Calculated properties

With transition-state theory on r2SCAN+rVV10, we obtain for tetrakis(dimethylamido)hafnium adsorbed on a full inhibitor layer of bis(dimethylamino)dimethylsilane (bound by SiMe2(NMe2)2 + H* → SiC4H12N* + C2H7N; 0.7 per nm²) on methylated amorphous SiO2 (a model of SiOCH), with 2.8 Si-CH3 and 1.4 OH per nm² (1.45 nm² cell, gas at 10 Pa) (remark: not checked against measurements; one patch of a glass that a learned potential made; the slab may have a lower form; with estimated vibrations) a log10 of the equilibrium fractional coverage by the intact molecule, ignoring reactions (250 °C) of -8.2.